Computed values

| compound | space group | system | functional | remark | result |
|---|---|---|---|---|---|
| InGaZnO4 (amorphous, low density, 4.75 g/cm³) | - | O atom (bonded to 2 Ga and 1 Zn; 2.86 Å from the defect) at an O vacancy (charge +2; the missing O was bonded to 2 In and 1 Ga; nearest metals Ga at 2.1 Å, In at 2.3 Å, In at 3.2 Å, In at 3.2 Å and Zn at 4.0 Å) | r²SCAN | such values missed their lab check; a learned potential made the glass; includes a lasting rearrangement of the glass | ¹⁷O quadrupole coupling C_Q (eQV_zz/h) 5.11 MHz; electric-field-gradient (EFG) asymmetry η 0.28 |
| indium phosphide (InP) | - | vacancy–selenium defect pair (Va(In)–Se(P)), charge -1, spin 1/2, about Cs symmetry, nucleus: Se with 3 In at 2.64 to 2.66 Å, part of the defect, 4.17 Å from the atom with the most spin | HSE06 | the isotropic part lacks core polarization; in a test radical the isotropic part was over 25% off the all-electron value | A_iso(⁷⁷Se) 1.88 MHz; axial part b of the ⁷⁷Se hyperfine interaction (A∥ = a_iso + 2b) 1.57 MHz |
| β-silicon nitride | - | osmium atom occupying a silicon lattice site (Os(Si)), charge +2, spin 1, about Cs symmetry, nucleus: N with 2 Si at 1.80 Å and 1 Os at 1.89 Å, 1.89 Å from the atom with the most spin | r2SCAN on HSE06 geometries | the ground state is unsure | ¹⁴N nuclear quadrupole coupling constant 1.50 MHz; net spin within the atom's Voronoi cell 0.251 electrons |
| interstitial H near the interface of SiO2 on Ge(001) | - | 1.0 Å into the amorphous SiO2 from interface 2, bonded to 1 O at charge +1, bonded to 1 O at charge -1, Fermi level at the VBM of Ge, against H2 molecules | HSE06 | one site in one model; includes a wider rearrangement of the stack; the H stays a proton, with its electrons on the stack's own atoms; not checked against measurements | E_form(q = -1) 1.23 eV |
| α-alumina | R-3c | vacancy–carbon defect pair (Va(O)–C(Al)), total magnetic moment 2 μB for q = -1 and 1 μB for q = -2 | HSE06 + one-dimensional multiphonon theory | the same atoms are lower as another defect; it has rearranged away from the named sites; from an extrapolated curve; other routes probably dominate; such values missed their lab check badly, and real capture can be far faster | σ_p (direct multiphonon, 300 K, q = -2) 9.6e-23 cm²; σ_p (direct multiphonon, 150 K, q = -2) 7.6e-23 cm²; σ_p (direct multiphonon, 450 K, q = -2) 3.6e-22 cm²; hole trapping coefficient at 300 K via direct multiphonon emission, trap charge state -2 prior to capture 7.6e-16 cm³/s; activation energy of the hole capture cross section near 300 K for charge state -2 0.05 eV |
| gallium zinc oxide (amorphous, 1 Ga per 2 Zn) | - | Zn atom (with a share of the trapped electrons; neighbours O at 1.99, 2.01 and 2.11 Å; nearest metal Zn at 2.53 Å; 1.3 Å from the defect) at an O vacancy (charge 0; the missing O was bonded to 1 Ga and 2 Zn; nearest metals Zn at 1.3 Å, Ga at 1.6 Å, Zn at 1.7 Å, Zn at 3.4 Å and Ga at 3.5 Å) | r2SCAN ΔSCF | not checked against measurements; a learned potential made the glass | Zn 2p binding energy relative to the average for zinc in the defect-free film 0.18 eV |
| the reaction MoO2F2* → MoOF2* + O* on Mo(110) precovered with 10.7 NH per nm² | - | 1.12 nm² cell | optB88-vdW//rev-vdW-DF2 | the same calculation in rev-vdW-DF2 missed its lab check on clean surfaces' barriers; the barrier may be too high, as the path starts above the reactants' lowest state; the saddle has no imaginary mode on a rigid slab; the layer rearranges into a higher form than its reference, and a lower one may exist; the clean surface was searched harder than the layer; the saddle is mainly another motion than the bond's breaking | change in transition-state energy from the clean surface, with both energies relative to the gas 1.89 eV |
| hexagonal hafnium diboride (HfB2) | P6/mmm | migration of the rhodium interstitial | r²SCAN | not checked against measurements; may not be converged with the cell's size | highest saddle-point energy along the Rh diffusion path relative to bulk Rh 11.19 eV |
| diamond cubic Si | Fd-3m | Ge on Si's site next to N on Si's site, net spin 1 μB at charge 0 and 0 μB at charge -1 | HISS | such values missed their lab check | 0 K emission peak width (FWHM) for capture of a VBM hole by the -1 charge state 0.19 eV |
| Ga on Si's site near the interface of Si3N4 on the polar faces of Al0.25Ga0.75N | - | 0.8 Å into the amorphous Si3N4 from interface 2, the N face, (000-1), of Al0.25Ga0.75N against Si3N4, at a site bonded to 4 N | HISS | one site in one model; shallow levels aren't counted | lowest-energy charge state with the Fermi level at the Al0.25Ga0.75N valence band edge 0.00 e; stable charge state for the Fermi level at the Al0.25Ga0.75N conduction band minimum -1 e |
| bixbyite yttrium oxide | - | silicon–calcium defect pair (Si(Y)–Ca(Y)), charge 0, C1 symmetry, local vibrational mode: the 2nd highest of 4, mainly a stretch of O-Si | HSE06 at r2SCAN's lattice | its lab check passed, but had no case like this | harmonic wavenumber 776 1/cm |
| thermal atomic layer deposition of Ru on Ru(0001) from Ru(Me-amd)2(CO)2 and N2H4, with the metal precursor dosed first | - | doses: 10 Pa for 2 s then 100 Pa for 10 s, with 5 s purges, Me-amd: N,N'-dimethylacetamidinate | a mean-field microkinetic model on RPBE//rev-vdW-DF2 (worse than guessing on published processes) | this model missed its lab check; the precursor already loosens a ligand as it lands; the model has no sink for the precursor's carbon, so any that stays limits growth; no growth of Ru; that may be false, as this functional puts deposition too far uphill | net Ru gain per ALD cycle at a substrate temperature of 100 °C 0.00 atoms/nm²; net Ru gain per ALD cycle at a substrate temperature of 300 °C 0.093 atoms/nm²; net Ru gain per ALD cycle at a substrate temperature of 400 °C 0.069 atoms/nm² |
| Sn interstitial in a-Ta4N5 | - | starting positions at the largest voids, after relaxation, mean over sites | RPBE on r2SCAN geometries | the same calculation in r2SCAN missed its lab check; a learned potential made the glass; other atoms move most in some hops; single hops understate the barrier to diffusion | lowest barrier for a single hop 1.89 eV |
| polar orthorhombic hafnium oxide | Pca21 | cobalt atom occupying a hafnium lattice site (Co(Hf)) | HSE06 | this method missed its lab check on levels | emission FWHM at 300 K for electron capture in charge state -1 0.74 eV |
| InSb (F-43m) with Mg replacing 6.25% of the In atoms (9.0×10²⁰ cm⁻³) | - | neutral dopant repeated periodically, cell clamped at the dopant-free r2SCAN+rVV10 lattice, SO coupling ignored | HSE06 on r2SCAN geometries | not checked against measurements | E_V − E_F (undoped host with the same number of holes in jellium) 0.316 eV |
| CHCHCCH(O)CH2CH2CC(ads) → CHCHCCH(O)CH2CHCC(ads) + H(ads) on the Rh(100) surface | - | - | RPBE//rev-vdW-DF2 | not checked against measurements | surface reaction energy ΔE, each adsorbate in its own cell 0.66 eV |
| amorphous HfO2 on amorphous InGa3Zn2O8 | - | O atom (bonded to 1 Si at 1.62 Å, 1 Ga at 2.16 Å and 1 In at 2.18 Å; bonded to the added Si; 2.5 Å into the amorphous InGa3Zn2O8 from the interface) at Si on Ga's site with added H (charge +2; 1.8 Å into the amorphous InGa3Zn2O8 from the interface) in a stack | HSE06 ΔSCF | atoms' shifts narrowly missed their lab check; one small model of the interface; includes a wider rearrangement of the stack | core-level shift (CLS) of O 1s from its mean binding energy inside the pristine (defect-free) amorphous InGa3Zn2O8 0.73 eV |
| Cr/AlN(10-10) (single adatom, bare surface) | - | - | rev-vdW-DF2 | the same calculation in r2SCAN+rVV10 missed its lab check on barriers; assumes that the spin changes freely along the path | E_a for hopping along the fast-diffusion direction 0.206 eV; hopping barrier in the direction with the second-lowest diffusion barrier 1.176 eV |
| gallium nitride (GaN) | - | gold atom occupying a gallium lattice site (Au(Ga)), net charge -2 per defect, number density 1 x 10^20/cm^3, scattering by free charge carriers excluded | PBEsol (partly with r2SCAN force constants) + T-matrix and Boltzmann transport | the same calculation in r2SCAN missed its lab check on dopants that give free carriers; from a small supercell, whose images affect the defect strongly; rough, as an atom is too loosely held to be harmonic | average phonon-defect scattering rate at 1 THz due to the mass difference only 0.19 ns⁻¹; average phonon-defect scattering rate at 1.5 THz due to the mass difference only 1.2 ns⁻¹; average phonon-defect scattering rate at 2 THz due to the mass difference only 5.9 ns⁻¹; average phonon-defect scattering rate at 3 THz due to the mass difference only 130 ns⁻¹; average phonon-defect scattering rate at 4 THz due to the mass difference only 59 ns⁻¹; average phonon-defect scattering rate at 6 THz due to the mass difference only 32 ns⁻¹ |
| interstitial H in non-crystalline In-Mg oxide of metal ratio In:Mg = 5:1 | - | mean over 6 sites with 3 In around the hydroxyl's O, Fermi level at the conduction band minimum, against ½H2 | HSE06 | a learned potential made the glass; not checked against measurements | E_form, charge state +1 -1.02 eV |
| amorphous In-Ga-Zn oxide (In:Ga:Zn = 1:1:2) | - | O atom (bonded to 2 Ga and 1 Zn; 3.49 Å from the defect) at interstitial H (charge +1; as a hydroxyl; nearest metals Ga at 2.5 Å, Zn at 2.6 Å, Ga at 2.7 Å, In at 2.7 Å and In at 2.8 Å) | r²SCAN | such values missed their lab check; a learned potential made the glass; includes a lasting rearrangement of the glass | ¹⁷O quadrupole coupling C_Q (eQV_zz/h) 5.46 MHz; electric-field-gradient (EFG) asymmetry η 0.82 |
| Si adatom on Cu(110) | - | - | transition-state theory on RPBE with r2SCAN+rVV10's prefactor | the same calculation in r2SCAN+rVV10 missed its lab check on barriers | hopping rate per path in the easiest direction at 25 °C 2.1e+07 s⁻¹; hopping rate per path in the easiest direction at 100 °C 2.4e+08 s⁻¹; hopping rate per path in the easiest direction at 250 °C 4e+09 s⁻¹; hopping rate per path in the easiest direction at 400 °C 1.9e+10 s⁻¹ |
| barium-doped HfO2, antipolar orthorhombic phase (Pbca), 6.25% of cation sites doped, 3.12% of oxygen sites vacant as compensation | - | epitaxial constraint: polar phase (001), biaxial strain -2%, orientation of lowest energy for this phase, 1 SQS, Hf30Ba2O62 | PBEsol | not checked against measurements | energy referenced to the polar Pca21 film -51.6 meV per formula unit |
| aqueous-phase deprotonation step [TiO(C2H3O2)2(H2O)2] → [Ti(C2H3O2)2(OH)3]⁻ + H⁺ | - | ligand, in any protonation state: acetate | ωB97M-V/SMD//B3LYP-D4 with 12 explicit outer waters plus a DLPNO-CCSD(T) correction found without them | the same calculation in ωB97M-V/SMD missed its lab check; the method's mean absolute error on like measurements is 1.9 log units | pKa value at 25 °C 12.9 |
| Hf(NMe2)4 adsorbed on bare rutile GeO2(110) | - | associative (non-dissociative) adsorption at 0.93 nm⁻² | HSE06-D3//r2SCAN+rVV10 | not checked against measurements; depends on the slab's thickness; at best metastable, as a reacted form is lower in r2SCAN+rVV10 | adsorption energy E_ads (negative = exothermic) -2.20 eV |
| a-In–Ga–Zn–O with cation ratio In:Ga:Zn = 3:2:1 | - | O atom (neighbours Ga at 1.87 Å (which has 4 O), Zn at 1.95 Å (4 O), In at 2.07 Å (4 O); 3.2 Å from the defect) at an O vacancy (charge +2; the missing O was bonded to 1 In and 2 Ga; nearest metals In at 1.9 Å, Ga at 2.2 Å, Ga at 2.7 Å, Ga at 3.4 Å and Ga at 3.5 Å), 1 eV broadening applied, energy calibrant: measured ZnO peak | r2SCAN with half a core hole | not checked against measurements; a learned potential made the glass; includes a lasting rearrangement of the glass | absolute height of the 1st of 3 peaks in the oxygen K-edge absorption spectrum 1.32 Mb; O K-edge XAS intensity at the top of peak 2 of 3 (as a cross section) 0.54 Mb; oxygen K-edge X-ray absorption cross section at peak 3 of 3 0.45 Mb |
| the aqueous cleavage of the Si-O bond of Si(OH)3-OC(O)CH3 (a cluster model of deposited SiO2) by OH⁻ | - | 3 further explicit waters, etchant at 1 mol/L, associative path | ωB97M-V/SMD//B3LYP-D4 | this method missed its lab check | gas-phase electronic contribution to the activation free energy at 25 °C 69.9 kJ mol⁻¹; solvation contribution to the Gibbs free energy of activation (implicit solvent, 25 °C) -18.3 kJ mol⁻¹; zero-point component ΔE_ZPE of the Gibbs activation energy at 25 °C -5.2 kJ mol⁻¹; ΔH_therm contribution to ΔG‡(25 °C) -3.4 kJ mol⁻¹; −TΔ‡S (25 °C) 8.0 kJ mol⁻¹ |
| clean TiN(100) surface | - | Si atom (in C4H12NSi; bonded to 2 H and N, and to N of the surface) of the adsorbed product of the step SiH2(NEt2)2 → SiH2(NEt2)* + NEt2*, adsorbed at an areal density of 0.86/nm² | r2SCAN on r2SCAN+rVV10 geometries | the program warned about the relaxation's electronic state; the product may have lower forms; the hole is probably overscreened in this small cell | q_Bader(Si) with the core hole (hole charge included) 2.14 e; increase in the adsorbate's Bader electron population with the core hole (an overestimate of the charge transfer) 0.85 |
| splitting of CH3CNCH3* into CH3N* and CH3C* on the NiAl(100) surface with aluminum as the outermost layer | - | - | harmonic transition-state theory on optB88-vdW//rev-vdW-DF2 | the same calculation in rev-vdW-DF2 missed its lab check on barriers | log10(k_1/s⁻¹), forward step, T = 200 °C 5.6; log10(k_1/s⁻¹), forward step, T = 300 °C 7.1; log10(k_1/s⁻¹), forward step, T = 400 °C 8.1; lg(k_rev/s⁻¹) at 300 °C, site-normalised, unit coverages 4.5 |
| short-circuited Ir/PbZr0.5Ti0.5O3/Ir heterostructure (tetragonal P4mm film, all layers (001)-oriented) | - | 17 cation planes thick, ending in PbO, ordered alloy, fcc Ir strained to fit the film, abrupt single-domain model, planes counted from the interface that the polarization points away from | r2SCAN+rVV10 | not checked against measurements | local density of states at the Fermi energy in cation plane 1 0.13 per eV per cation; local density of states at the Fermi energy in cation plane 2 0.017 per eV per cation; local density of states at the Fermi energy in cation plane 3 0.0057 per eV per cation; local density of states at the Fermi energy in cation plane 4 0.00061 per eV per cation; local density of states at the Fermi energy in cation plane 5 0.00028 per eV per cation; local density of states at the Fermi energy in cation plane 6 1.7e-05 per eV per cation |
| Ga/V co-substituted rutile TiO2 (1 Ga and 1 V per 16 f.u., each replacing one Ti) | - | most stable ordering identified (Cm), optimized at zero stress | r2SCAN+rVV10 | not checked against measurements | O-projected weight of the valence band edge 0.98; V contribution to the conduction band minimum 0.64; Ti contribution to the conduction band minimum 0.19; O contribution to the conduction band minimum 0.15 |
| TiN/AlN/TiN stack in short circuit ((0001)-oriented wurtzite film, Ti-terminated (111) electrodes) | - | 8 cation planes thick, rock-salt TiN strained to fit the film, abrupt single-domain model, with 1/3 N added for each outermost cation at its top interface, polarized toward the top interface, planes counted from the interface that the polarization points away from | r2SCAN+rVV10 | not checked against measurements | layer-resolved out-of-plane cation–anion polar shift (cation layer 1) 0.59 Å; layer-resolved out-of-plane cation–anion polar shift (cation layer 2) 0.60 Å; layer-resolved out-of-plane cation–anion polar shift (cation layer 3) 0.60 Å; layer-resolved out-of-plane cation–anion polar shift (cation layer 4) 0.60 Å; layer-resolved out-of-plane cation–anion polar shift (cation layer 5) 0.60 Å; layer-resolved out-of-plane cation–anion polar shift (cation layer 6) 0.60 Å |